{"compound": "amorphous SiO2 surface carrying 2.1 × 10¹⁴ OSi(CH3)3/cm² and 2.1 × 10¹⁴ OH/cm²", "system": "band of the symmetric C-H stretch of CH3 bonded to Si (9 modes per cell), slab model with a cell area of 1.5 nm²", "method": "r2SCAN+rVV10", "remark": "not checked against measurements; one small patch, and a learned potential made the glass", "infrared intensity (per cell, field normal to the surface) [km/mol]": 13}
{"compound": "otherwise H-covered Si(110)", "system": "band of the bend of SiH bonded to Ge and two Si (2 modes per cell) at the reacting site after the step SiH2Cl2(g) → SiH2Cl* + Cl* (at two bonded surface atoms (bare Ge and bare Ge)), 1.3 nm² cell", "method": "rev-vdW-DF2", "remark": "not checked against measurements; the product may have lower forms", "infrared intensity (per cell, field normal to the surface) [km/mol]": 0.4}
{"compound": "β-Si3N4(0001) with surface densities of 6.0 nm⁻² for NH2 and 6.0 nm⁻² for NH", "system": "band of the symmetric N-H stretch of weakly hydrogen-bonded NH2 bonded to Si (7 modes per cell) at the reacting site before the step N-H* + MoF6 → N-MoF5* + HF, slab model with a cell area of 1.5 nm²", "method": "PBEsol", "remark": "not checked against measurements; rough, from few k-points", "infrared intensity (per cell, summed over both in-plane directions) [km/mol]": 1700}